DFT results

Q: What does r²SCAN give for TiLiB (Cmcm)?
A: The volume is 13 Å3/atom.

Task: estimate the PBEsol result for AgCu (Amm2, orthorhombic).
Answer: volume 16 Å3/atom

Q: What does HSE06 give for TiNb (Imma, orthorhombic)?
A: The volume is 17 Å3/atom.

Task: estimate the r²SCAN result for InGa2N2Sb (P1).
Answer: volume 17 Å3/atom

Q: What does vdW-DF give for Ag2GaAlO4 (I-4, tetragonal)?
A: The volume is 14 Å3/atom.

Task: estimate the PET-OMat-S (machine-learned potential) result for InGa2N3 (I-4m2, tetragonal).
Answer: volume 13 Å3/atom

Task: estimate the r²SCAN result for MgB2C2 (Pnnm, orthorhombic) (at 10 GPa).
Answer: volume 9 Å3/atom

Task: estimate the PBEsol result for Sc3CuRh2Ga3 (P-62m, hexagonal).
Answer: volume 16 Å3/atom